Crystal & Space group & Functional & Result \\
\hline
Y$_{5}$RuGe$_{2}$ & No. 62 & DFT-r2SCAN & average volume of yttrium atoms by Bader partitioning 18.0 Å3; average volume of ruthenium atoms by Bader partitioning 36.2 Å3; average volume of germanium atoms by Bader partitioning 35.8 Å3 \\
CsKCdF$_{4}$ & No. 107 & DFT-r2SCAN & average volume of cesium atoms by Bader partitioning 33.9 Å3; average volume of potassium atoms by Bader partitioning 21.5 Å3; average volume of cadmium atoms by Bader partitioning 13.6 Å3; average volume of fluorine atoms by Bader partitioning 16.5 Å3 \\
Cs$_{3}$AlTe$_{3}$ & No. 14 & r2SCAN+rVV10 & average volume of cesium atoms by Bader partitioning 41.9 Å3; average volume of aluminum atoms by Bader partitioning 8.5 Å3; average volume of tellurium atoms by Bader partitioning 58.4 Å3 \\
BaSn2P2 & P42mc & r2SCAN+rVV10 & average volume of barium atoms by Bader partitioning 29.7 Å3; average volume of tin atoms by Bader partitioning 26.7 Å3; average volume of phosphorus atoms by Bader partitioning 32.8 Å3 \\
Hf$_{2}$Ni$_{4}$AlSi$_{3}$ & No. 115 & DFT-r2SCAN & average volume of hafnium atoms by Bader partitioning 13.6 Å3; average volume of nickel atoms by Bader partitioning 15.2 Å3; average volume of aluminum atoms by Bader partitioning 5.5 Å3; average volume of silicon atoms by Bader partitioning 14.1 Å3 \\
La2Pt3AuSn4 & P-4m2 & DFT-r2SCAN & average volume of lanthanum atoms by Bader partitioning 23.2 Å3; average volume of platinum atoms by Bader partitioning 26.2 Å3; average volume of gold atoms by Bader partitioning 24.2 Å3; average volume of tin atoms by Bader partitioning 20.3 Å3 \\
FrAl2F7 & P2/m & DFT-r2SCAN & average volume of francium atoms by Bader partitioning 39.5 Å3; average volume of aluminum atoms by Bader partitioning 3.0 Å3; average volume of fluorine atoms by Bader partitioning 15.0 Å3 \\
Hg$_{2}$PdBr$_{8}$ & No. 12 & r2SCAN+rVV10 & average volume of mercury atoms by Bader partitioning 23.5 Å3; average volume of palladium atoms by Bader partitioning 14.4 Å3; average volume of bromine atoms by Bader partitioning 33.3 Å3 \\
MgIn$_{2}$S$_{4}$ & No. 166 & r2SCAN+rVV10 & average volume of magnesium atoms by Bader partitioning 5.8 Å3; average volume of indium atoms by Bader partitioning 18.7 Å3; average volume of sulfur atoms by Bader partitioning 30.6 Å3 \\
C$_{5}$H$_{3}$N$_{3}$OS & No. 15 & r2SCAN+rVV10 & average volume of carbon atoms by Bader partitioning 10.2 Å3; average volume of hydrogen atoms by Bader partitioning 5.8 Å3; average volume of oxygen atoms by Bader partitioning 18.4 Å3; average volume of nitrogen atoms by Bader partitioning 13.8 Å3; average volume of sulfur atoms by Bader partitioning 24.3 Å3 \\
Sr$_{2}$ScRh$_{4}$Sb$_{3}$ & No. 115 & DFT-r2SCAN & average volume of strontium atoms by Bader partitioning 18.5 Å3; average volume of scandium atoms by Bader partitioning 12.0 Å3; average volume of rhodium atoms by Bader partitioning 23.5 Å3; average volume of antimony atoms by Bader partitioning 24.8 Å3 \\
Li$_{2}$YTl & No. 225 & DFT-r2SCAN & average volume of lithium atoms by Bader partitioning 3.7 Å3; average volume of yttrium atoms by Bader partitioning 20.8 Å3; average volume of thallium atoms by Bader partitioning 51.0 Å3 \\
Sr3Ga3Ge2SbO14 & P321 & DFT-r2SCAN & average volume of strontium atoms by Bader partitioning 17.2 Å3; average volume of gallium atoms by Bader partitioning 8.2 Å3; average volume of germanium atoms by Bader partitioning 8.2 Å3; average volume of antimony atoms by Bader partitioning 8.9 Å3; average volume of oxygen atoms by Bader partitioning 15.0 Å3 \\
Mg6InSn5 & Immm & DFT-r2SCAN & average volume of magnesium atoms by Bader partitioning 8.0 Å3; average volume of indium atoms by Bader partitioning 35.4 Å3; average volume of tin atoms by Bader partitioning 39.4 Å3 \\
Y$_{3}$AgGeS$_{7}$ & No. 173 & DFT-r2SCAN & average volume of silver atoms by Bader partitioning 17.3 Å3; average volume of yttrium atoms by Bader partitioning 14.7 Å3; average volume of germanium atoms by Bader partitioning 11.7 Å3; average volume of sulfur atoms by Bader partitioning 25.4 Å3 \\
Ta$_{2}$Ni$_{3}$B$_{2}$ & No. 65 & DFT-r2SCAN & average volume of tantalum atoms by Bader partitioning 11.9 Å3; average volume of nickel atoms by Bader partitioning 12.0 Å3; average volume of boron atoms by Bader partitioning 8.6 Å3 \\
Sr$_{4}$ScIn$_{5}$ & No. 123 & DFT-r2SCAN & average volume of strontium atoms by Bader partitioning 21.5 Å3; average volume of scandium atoms by Bader partitioning 14.7 Å3; average volume of indium atoms by Bader partitioning 41.4 Å3 \\
SmMn$_{2}$Ge$_{2}$ & No. 139 & DFT-r2SCAN & average volume of samarium atoms by Bader partitioning 19.2 Å3; average volume of manganese atoms by Bader partitioning 14.2 Å3; average volume of germanium atoms by Bader partitioning 22.6 Å3 \\
C$_{13}$HF$_{9}$N$_{2}$ & No. 2 & r2SCAN+rVV10 & average volume of carbon atoms by Bader partitioning 8.0 Å3; average volume of hydrogen atoms by Bader partitioning 2.5 Å3; average volume of nitrogen atoms by Bader partitioning 12.5 Å3; average volume of fluorine atoms by Bader partitioning 15.2 Å3 \\
Sr2BN2F & Pnma & DFT-r2SCAN & average volume of strontium atoms by Bader partitioning 17.5 Å3; average volume of boron atoms by Bader partitioning 3.7 Å3; average volume of nitrogen atoms by Bader partitioning 21.9 Å3; average volume of fluorine atoms by Bader partitioning 15.8 Å3 \\
LaCrO4Br & C2/m & DFT-r2SCAN & average volume of lanthanum atoms by Bader partitioning 19.0 Å3; average volume of chromium atoms by Bader partitioning 7.2 Å3; average volume of bromine atoms by Bader partitioning 36.3 Å3; average volume of oxygen atoms by Bader partitioning 16.6 Å3 \\
BaIn$_{3}$Sn & No. 44 & DFT-r2SCAN & average volume of barium atoms by Bader partitioning 30.8 Å3; average volume of indium atoms by Bader partitioning 30.1 Å3; average volume of tin atoms by Bader partitioning 34.6 Å3 \\
NiPd$_{3}$Te$_{8}$ & No. 12 & r2SCAN+rVV10 & average volume of nickel atoms by Bader partitioning 12.8 Å3; average volume of palladium atoms by Bader partitioning 18.3 Å3; average volume of tellurium atoms by Bader partitioning 27.6 Å3 \\
ScPd$_{9}$Sb$_{2}$ & No. 123 & DFT-r2SCAN & average volume of scandium atoms by Bader partitioning 9.9 Å3; average volume of palladium atoms by Bader partitioning 16.5 Å3; average volume of antimony atoms by Bader partitioning 17.1 Å3 \\